Crystal	Space group	System	Method	Result
palladium bismuth antimonide (PdBiSb)	P-1	(001) surface plane, slab thickness = 12.6 Å	AM05	specific surface energy 0.4 J/m²
indium gallium antimonide (InGaSb2)	P3m1	-	SevenNet-0 (machine-learned potential)	formation energy -0.1 eV atom⁻¹